Calculated properties

Within HSE06 on r²SCAN geometries, germanium-doped R3m InGaZnO4 with a dopant concentration of 3.1×10²¹ cm⁻³ (25% of the gallium sites) (crystal with separate Ga and Zn layers, neutral dopants in a periodic supercell, undoped r2SCAN lattice parameters, without SOC) (remark: this method missed its lab check) is found to have a calculated change in the gap between the host-like VBM and CBM on doping of -0.423 eV.
Within r2SCAN, ZnO:Ge (P6_3mc, N_Ge = 5.9×10²⁰ cm⁻³, substitutional on 1.39% of the Zn sublattice) (neutral dopants in a periodic supercell, undoped r2SCAN lattice parameters, without SOC) (remark: the same calculation in HSE06 missed its lab check) is found to have a calculated change in the gap between the host-like VBM and CBM on doping of -0.096 eV.
Within TASK on r²SCAN geometries, InGaZnO4 (space group R3m) with 6.25% Sn substitution on the Ga sublattice (7.7×10²⁰ cm⁻³) (crystal with separate Ga and Zn layers, neutral dopants in a periodic supercell, undoped r2SCAN lattice parameters, without SOC) (remark: the same calculation in HSE06 missed its lab check) is found to have a calculated change in the gap between the host-like VBM and CBM on doping of -0.151 eV.
nitrogen-doped SiGe (F-43m) with a dopant concentration of 8.7×10²⁰ atoms/cm³ (3.7% of the germanium replaced) (ordered alloy, neutral dopants in a periodic supercell, undoped r2SCAN lattice parameters, 3m site symmetry, without SOC) was studied in HSE06 on r²SCAN geometries (remark: not checked against measurements; another form is close in energy, and other methods may prefer it; other states lie between the host-like edges), where its calculated change in the gap between the host-like VBM and CBM on doping equals -0.017 eV and its calculated gap between occupied and unoccupied bands of the doped supercell at the sampled k-points equals 0.173 eV.
bulk InAs (F-43m) in which Si substitutes for 6.25% of the As (N_Si = 1.1×10²¹ cm⁻³) (ordered doping with neutral centers, lattice parameters constrained to undoped r2SCAN+rVV10 values, excluding spin-orbit coupling) was studied in TASK on r²SCAN geometries (remark: the same calculation in HSE06 missed its lab check), where its calculated change in the gap between the host-like VBM and CBM on doping equals 0.036 eV.
β-Ga2O3 (C2/m) with Sc on 8.33% of the Ga sites (3.2×10²¹ cm⁻³) (periodic array of neutral dopants, site beside 6 O, at the undoped r2SCAN lattice, no spin-orbit coupling) was studied in TASK on r²SCAN geometries (remark: the same calculation in HSE06 missed its lab check), where its calculated change in the gap between the host-like VBM and CBM on doping equals 0.321 eV.
Within r2SCAN, Ge (Fd-3m) with Sn on 1.56% of the Ge sites (6.8×10²⁰ cm⁻³) (periodic array of neutral dopants, at the undoped r2SCAN lattice, no spin-orbit coupling, conduction band edge taken at L) (remark: the same calculation in HSE06 missed its lab check; other states lie between the host-like edges; the band edge that is followed isn't the host's outermost in this method) is found to have a calculated change in the gap between the host-like VBM and CBM on doping of -0.002 eV.
Within TASK on r²SCAN geometries, β-Ga2O3 (C2/m) with Sn on 2.5% of the Ga sites (9.5×10²⁰ cm⁻³) (periodic array of neutral dopants, site beside 6 O, at the undoped r2SCAN lattice, no spin-orbit coupling) (remark: the same calculation in HSE06 missed its lab check) is found to have a calculated change in the gap between the host-like VBM and CBM on doping of -0.098 eV.
hexagonal 2H-MoTe2 (P63/mmc) with Mo sites 4.17% occupied by Re (5.4×10²⁰ dopants/cm³) (bulk layered crystal, periodic array of neutral dopants, at the undoped r2SCAN+rVV10 lattice, site symmetry mm2, no spin-orbit coupling) was studied in LAK on r²SCAN+rVV10 geometries (remark: not checked against measurements; another form is close in energy, and other methods may prefer it; other states lie between the host-like edges), where its calculated change in the gap between the host-like VBM and CBM on doping equals 0.012 eV.
calcium-doped R3m InGaZnO4 with a dopant concentration of 1.4×10²¹ cm⁻³ (11.1% of the zinc sites) (crystal with separate Ga and Zn layers, neutral dopants in a periodic supercell, undoped r2SCAN lattice parameters, without SOC) was studied in TASK on r²SCAN geometries (remark: the same calculation in HSE06 missed its lab check), where its calculated change in the gap between the host-like VBM and CBM on doping equals 0.164 eV.
In2O3 (Ia-3) with Lu on 3.12% of the In sites (9.5×10²⁰ cm⁻³) (periodic array of neutral dopants, site beside 6 O, at the undoped r2SCAN lattice, site symmetry 2, no spin-orbit coupling) was studied in r2SCAN (remark: the same calculation in HSE06 missed its lab check; another form is close in energy, and other methods may prefer it), where its calculated change in the gap between the host-like VBM and CBM on doping equals 0.095 eV.
Within LAK on r²SCAN geometries, Sn-doped 4H-SiC (P6₃mc, 0.781% of C sites substituted, 3.8×10²⁰ cm⁻³) (neutral dopants periodically arranged on hexagonal sites (4 Si neighbors, symmetry 3m), undoped lattice constants from r2SCAN, SOC omitted) (remark: the same calculation in HSE06 missed its lab check; another form is close in energy, and other methods may prefer it; other states lie between the host-like edges) is found to have a calculated change in the gap between the host-like VBM and CBM on doping of 0.034 eV.